## amorphous SiO2 surface bearing 4.1 OH groups per nm², reaction [C11H19O2]* + RuO4 → [C11H19O2]O2RuO2* at a full inhibitor layer of 2,2,6,6-tetramethyl-3,5-heptanedione (enol) (bound by Hthd + OH* → C11H19O2* + H2O; 1.4 per nm²), less one molecule per cell,, 1.45 nm² cell, gas at 10 Pa
transition-state theory on r2SCAN+rVV10 results
remark: not checked against measurements; an unconfirmed saddle; one patch of a glass that a learned potential made; other bonds change too; the product can fall back, so it assumes a further step that takes 1 s; the slab has a lower form; with estimated vibrations
log10 of the net rate per site in s⁻¹ at 150 °C, ignoring competing reactions: 1.9
log10 of the net rate per site in s⁻¹ at 250 °C, ignoring competing reactions: 1.2
log10 of the net rate per site in s⁻¹ at 350 °C, ignoring competing reactions: -0.7